Calculated properties

With B3LYP-D4/C-PCM with no outer waters, we obtain for [WO3(C6H5O)(OH)]2− in water (distorted trigonal bipyramidal, singlet, ligand bound by 1 phenolic O; ligand, in any protonation state: phenolate) an O–H bond length for the most positively charged H of 0.971 Å, a vibrational ZPE of 303.7 kJ/mol and a CN_W of 5. Calculations on a neutral Pb atom on Si's site in clean silicon(001)-2×1 with its top two layers of germanium (slab model with a 2.36 nm² lateral cell) with rev-vdW-DF2//r2SCAN+rVV10 (remark: r2SCAN+rVV10 missed its lab check) yield a segregation energy from the ninth to the third atomic layer (between the dimer rows), negative if favourable of -0.44 eV, a segregation energy from layer 9 to layer 4 (between dimer rows), negative if favorable of -0.21 eV, a segregation energy from layer 9 to layer 4 (beneath a dimer row), negative if favorable of -0.08 eV and a segregation energy from the ninth to the sixth atomic layer, negative if favourable of -0.05 eV. With harmonic transition-state theory on optB88-vdW//rev-vdW-DF2, we obtain for the reaction Mo(CH2CHCH2)Cp(CO)2* → Mo(cyclo[CCHCHCHCH])(CH2CHCH2)(CO)2* + H* on Mo(110) precovered with 4.6 O per nm² (slab area 1.75 × 10⁻¹⁴ cm² per cell) (remark: the same calculation in rev-vdW-DF2 missed its lab check on clean surfaces' barriers; the barrier may be too high, as the path starts above the reactants' lowest state; may be too fast, as any rise to the separated fragments isn't counted) a base-10 logarithm of the forward reaction rate constant in s⁻¹ at 200 °C of -3.3, a base-10 logarithm of the forward reaction rate constant in s⁻¹ at 300 °C of -0.6 and a base-10 logarithm of the forward reaction rate constant in s⁻¹ at 400 °C of 1.3. With DD-RSH-CAM, we obtain for substitutional Bi on the Ti site in tetragonal lead titanate (space group P4mm, tetragonal) a closest bismuth–oxygen distance, charge state +1 of 1.97 Å, an off-center distance of the Bi dopant, charge state +1 of 0.14 Å, a closest bismuth–oxygen distance, charge state -1 of 2.16 Å and an off-center distance of the Bi dopant, charge state -1 of 0.18 Å. With DFT (r2SCAN), we obtain for the P-vacancy pair (P(Si)–V(Si)) in beta-silicon carbide (3C polytype, charge -1, Cs symmetry, atom: the defect's P, with 4 C as neighbours) an ωE (stiffest axis, all other atoms clamped) of 580 cm^-1, a middle principal Einstein frequency of the atom with the rest of the lattice held fixed of 502 cm^-1 and a lowest vibrational wavenumber from the single-atom partial Hessian (all other atoms frozen) of 475 cm^-1. Calculations on Ge-H bond cleavage in Ge(GeH3)(SiH3)2-H (SiGe cluster model) by aqueous HF2⁻ (3 more waters included explicitly, 1 mol dm⁻³ etchant, proceeds directly with no adduct) with r2SCAN-D4/SMD//B3LYP-D4 (remark: this method missed its lab check) yield a Gibbs free energy of association of the separated reactants into the reactant complex at 25 °C of 29.9 kJ/mol, a Gibbs free energy of activation for Ge–F bond formation, Ge–H bond cleavage and H transfer at 25 °C relative to the separated reactants of 125.1 kJ/mol and a Gibbs free energy of the product complex relative to the separated reactants at 25 °C of 29.4 kJ/mol. With PBE0-D3(BJ)/SMD//B3LYP-D4, we obtain for the aqueous cleavage of the Si-O bond of Si(OPO(OH)2)(OSiH3)2-OSiH3 (a cluster model of SiO2) by water (helped by H3PO4) (with 3 extra explicit water molecules and 1 M etchant, via an associative route) (remark: this method missed its lab check) a Gibbs free energy of the product complex relative to the separated reactants at 25 °C of -2.2 kJ/mol. Calculations on the reaction SiI* + H* → HI* + Si* on Si/Ti-terminated Ti5Si3(0001) with r2SCAN+rVV10//rev-vdW-DF2 (remark: the same calculation in rev-vdW-DF2 missed its lab check; run without spin, with rev-vdW-DF2's change with spin added; the program warned about an electronic state; a much lower path may exist; the path's real top is probably higher; only an estimate, as no saddle converged) yield an Ea relative to separately adsorbed reactants of 2.77 eV. Calculations on Se on C's site in C (space group Fd-3m) (charge +1, 1 unpaired electron) with DFT (r2SCAN) yield a Se self-force constant along the softest principal axis of 36.0 eV/Å², an intermediate principal on-site spring constant k_mid of selenium of 45.7 eV/Å² and an on-site spring constant k_max of selenium in the direction of greatest stiffness of 49.9 eV/Å². Calculations on the Ga-Nb pair (Ga(Zr)–Nb(Zr)) in baddeleyite (zirconia) (charge -1, spin 1/2, about C1 symmetry, nucleus: O with 1 Nb at 1.99 Å, 1 Zr at 2.03 Å and 1 Ga at 2.09 Å, 1.99 Å from the atom with the most spin) with hybrid DFT (HSE06) yield an integrated p spin density inside the atomic PAW sphere of -0.002 electrons. Calculations on substitutional Ag on the Ti site in rutile titanium dioxide (space group P42/mnm, tetragonal) (charge 0, spin 1/2, about D2h symmetry, nucleus: Ti with 6 O at 1.92 to 2.02 Å, 2.97 Å from the atom with the most spin, mean of 2 alike) with r2SCAN on HSE06 geometries (remark: this charge is never the stable one) yield a local spin population from Voronoi analysis of 0.010 electrons. Calculations on the etch step *Ga + *AsH2 + HCl(g) → *Ga-Cl + AsH3(g) (HCl turning AsH2 into AsH3, with its Cl going to Ga; once the site has reacted with 2 HCl) on clean In0.5Ga0.5As(110) surface (simulation box with 1.46 nm² in-plane area) with r2SCAN+rVV10 (remark: not checked against measurements; a better way to the gas may need less; includes a rearrangement after desorption; the alloy is an ordered stand-in) yield a desorption energy of the gas-phase product of -0.39 eV. With r2SCAN+rVV10, we obtain for bare Ta(110) following oxygen adsorption, 6.5 × 10¹⁴ cm⁻² O added (periodic surface cell, 0.92 nm² in area) a number of back bonds broken in the simulation cell of 0. With LAK on r2SCAN geometries, we obtain for an O atom (bonded to 3 Ga; 2.88 Å from the defect) at an O vacancy holding one H (charge -1; as H on metal; the missing O was bonded to 1 In and 2 Ga; nearest metals Ga at 1.7 Å, Ga at 2.1 Å, Ga at 2.5 Å, In at 3.2 Å and In at 3.4 Å) in amorphous In-Ga-Zn oxide (In:Ga:Zn = 1:2:1) (remark: such values missed their lab check; a learned potential made the glass; metals trap two of the electrons, and in HSE06 such forms are almost never as stable as charge +1; includes a lasting rearrangement of the glass) a C_Q (e²qQ/h) of ¹⁷O of 5.10 MHz. Calculations on the isolated Ti adatom on Pt(111) at an A step (square microfacet) with RPBE (remark: the same calculation in r2SCAN+rVV10 missed its lab check on metal adatoms) yield an adsorption energy at the step foot, relative to the free atom (negative = bound) of -7.253 eV. Calculations on the band of the symmetric Hf-N stretch of N bonded to two C and Hf (mixed with the rock of CH3 bonded to N; symmetric N-C stretch of CH3 bonded to N; one mode per cell) at the reacting site after the step La-O-H* + Hf(NMe2)4 → La-O-Hf(NMe2)3* + HNMe2 (earlier: LaCp3 binds at O-H and loses Cp as CpH, then H2O replaces the grafted group's Cp with OH, releasing CpH (twice)) on α-cristobalite SiO2(101) with 4.9 single silanols per nm² (1.6 nm² cell) with rev-vdW-DF2 (remark: such values missed their lab check in r2SCAN+rVV10; other bonds also changed, which the equation doesn't show; the product may have lower forms) yield a harmonic normal-mode frequency of 520 cm^-1. With DFT (PBEsol), we obtain for the band of the Ga-O stretch of O bonded to two Ga and two Zn (one mode per cell) at the reacting site before the step O-H* + O-ZnEt* → (O)2Zn* + C2H6 (earlier: ZnEt2 binds at O-H and loses Et as C2H6) on a-InGaZnO4 (6.9 OH/nm²) (computational cell 1.2 nm² in area) (remark: such values missed their lab check in r2SCAN+rVV10; one small patch, and a learned potential made the glass; less sure, as it couples to atoms that were held) a harmonic normal-mode frequency of 485 cm^-1. Calculations on interstitial H near Si3N4-covered polar faces of Al0.25Ga0.75N (defect bound to 1 N at q = +1 and to 1 Si at q = -1, located in amorphous Si3N4 0.1 Å from interface 2 with N-polar (000-1) Al0.25Ga0.75N) with TASK (remark: one site in one model; includes a wider rearrangement of the stack; the H stays a proton, with its electrons on the stack's own atoms; its depth differs with its charge; the same calculation in HSE06 missed its lab check) yield a U_eff (q = 0) of -3.97 eV. Calculations on a free-standing (101) film of 8 cation layers cut from monoclinic (P21/c) Hf0.5Zr0.5O2 (Hf and Zr in alternate planes, with 2 H2O taken up on each face per 41 Å² cell) with one-shot HSE06 on r2SCAN+rVV10 orbitals and geometries (remark: not checked against measurements; sensitive to the arrangement of H; the k-mesh can miss a band edge) yield an energy from the valence band maximum to the vacuum level (average of both surfaces) of 7.89 eV, a χ (mean of both faces) of 2.09 eV and a calculated band-gap energy (counting any surface states) of 5.80 eV. Calculations on NiSi2 (space group Fm-3m) (fluorite-type structure, in shear on (001) along [110], other stresses relaxed) with DFT (r2SCAN) (remark: this method missed its lab check; in r2SCAN an instability sets in before the peak) yield an ideal-strength-to-shear-modulus ratio of 0.206. With DFT (r2SCAN), we obtain for m-phase ZrO2 (P21/c) containing barium at 6.25% and tantalum at 12.5% of all cations (unstressed, disorder represented by a single Zr26Ta4Ba2O64 quasirandom cell) (remark: not checked against measurements) a relative energy (polar Pca2_1 phase = 0) of -55.2 meV per formula unit. Calculations on the Sn-C pair (Sn(Si)–C(i)) in Si (silicon) (M_tot = 1 μ_B at q = +1, M_tot = 0 μ_B at q = 0) with hybrid DFT (HSE06) yield a (+/0) level relative to the valence band maximum of 0.32 eV and a (+/0) level's depth below the conduction band minimum of 0.82 eV. With hybrid DFT (HSE06), we obtain for the Be-vacancy pair (Be(Ga)–V(O)) in beta-gallium oxide (space group C2/m, monoclinic) (charge 0, spin 1/2, on the Ga site with 4 O at a mean 1.84 Å and the O site with 3 Ga at a mean 1.91 Å, about Cs symmetry, nucleus: O with 4 Ga at 1.87 to 2.11 Å, 2.01 Å from the atom with the most spin, mean of 2 alike) (remark: this charge is never the stable one) an integrated p spin density inside the atomic PAW sphere of 0.022 electrons. Calculations on gaseous V(NEtMe)3 (name: tris(ethylmethylamido)vanadium) with binary-encounter-Bethe (BEB) theory on G0W0 levels//ωB97X-D3(BJ) (remark: not checked against measurements; G0W0's first level is far from the vertical ionization energy) yield a Maxwellian electron-impact ionization rate coefficient at Te = 2 eV of 1.9e-15 m³/s, a Maxwellian electron-impact ionization rate coefficient at Te = 3 eV of 1.1e-14 m³/s, a Maxwellian electron-impact ionization rate coefficient at Te = 5 eV of 6.2e-14 m³/s and a Maxwellian electron-impact ionization rate coefficient at Te = 10 eV of 2.9e-13 m³/s. Calculations on the solvated intermediate in oxidation of the Ga-As bond of cluster GaCl2(H2O)-AsH2 (GaAs model) by Br2 in aqueous solution (3 further explicit waters, etchant at 1 mol/L, multistep oxidation; at this point: with the bond whole and no new group other than water on the metal after the oxidant has split) with ωB97M-V/SMD//B3LYP-D4 yield a bond order (Wiberg) of the Ga–As linkage to the departing fragment of 0.38, a net atomic charge of the gallium centre from intrinsic atomic orbitals of 0.94 e and a leaving-arsenic IAO charge of 0.47 e. With DFT (r2SCAN), we obtain for an O atom (bonded to 2 In and 1 Ga at 1.81 to 2.14 Å) in In-Ga-O in the amorphous phase (In:Ga at. ratio 2:1) (melt-quench model no. 7, without defects) (remark: such values missed their lab check; a learned potential made the glass) a C_Q (e²qQ/h) of ¹⁷O of 5.69 MHz and a quadrupolar asymmetry parameter ηQ of 0.49. With r2SCAN+rVV10, we obtain for the band of the O-H stretch of OH bonded to two Hf and Mo (one mode per cell) at the reacting site after the step O-H* + MoO2Cl2 → O-MoO2Cl* + HCl on hydroxylated m-HfO2(001) with 7.6 bridging OH/nm² (computational cell 1.1 nm² in area) (remark: not checked against measurements; the product may have lower forms) an infrared intensity I⊥ (per cell, field perpendicular to the surface plane) of 6.2 km/mol. With r2SCAN+rVV10, we obtain for polar orthorhombic (Pca21) ZrO2 with Sr on 3.12% of the cation sites, compensating vacancies on 1.56% of the O sites and uncompensated vacancies on 1.56% of the O sites (stress-free, one quasi-random Zr31SrO62 cell) a Born effective charge Z* of Sr (average) of 2.72 e, a Born effective charge Z* of Zr (average) of 5.30 e and a Born effective charge Z* of O (average) of -2.69 e. With PBE0-D3(BJ)/SMD//B3LYP-D4, we obtain for the aqueous cleavage of the Ga-N bond of Ga(OH)F(H2O)-NHGa(OH)2(H2O) (a cluster model of GaN) by F⁻ (3 further explicit waters, etchant at 1 mol/L, a path on which the metal first binds the new group) (remark: this method missed its lab check; the change with temperature is unreliable; the metal has fewer neighbors than in many solids, so may react far more easily than its film; the metal may hold too few waters; ωB97M-V's barriers on metals are below measured ones; forms with a further bridge, which can be much lower, were left out) a base-10 logarithm of the per-bond Eyring rate in s⁻¹ at 80 °C and an etchant concentration of 1 mol L⁻¹ of 4.2. With TASK on r2SCAN geometries, we obtain for Mg-doped Ge (Fd-3m, 3.4×10²⁰ cm⁻³, 0.781 at.% substitutional Mg) (periodic neutral impurities, r2SCAN lattice of the undoped host, spin-orbit coupling neglected, conduction band minimum taken at the L point) (remark: the same calculation in HSE06 missed its lab check; the band is ill-defined at some k-points; the mass is rough, as the band is strongly mixed) an optical m* for p-type carriers of 0.326 m₀ and a bare plasma energy of 1.70 eV. With r2SCAN+rVV10 + transition-state theory with a kT/h prefactor, we obtain for a regular silicon–oxygen bond near the interface of SiO2 on the polar faces of Al0.25Ga0.75N (1.4 Å into the amorphous SiO2 from interface 2, the N face, (000-1), of Al0.25Ga0.75N against SiO2, total charge 0, reaction: Si-O + H2 → Si-H + H-O) (remark: one path at one site in one model; the bonds that change differ from those named; the products have a lower arrangement; not checked against measurements) a log10 of the ZPE-corrected reverse rate constant in s⁻¹ at 125 °C of 0.1 and a log10 of the ZPE-corrected reverse rate constant in s⁻¹ at 400 °C of 5.6. With rev-vdW-DF2, we obtain for the reaction Ir(hfac)(CO)2* → Ir(hfac)(CO)* + CO* on Ir(211) precovered with 7.7 NH per nm² (1.82 nm² cell, hfac: hexafluoroacetylacetonate) (remark: this method missed its lab check on clean surfaces' barriers; an adsorbed state may be short-lived; it may split as it lands; the top lies below the separated reactants or products) a barrier height from the adsorbed reactant to the transition state of -0.04 eV.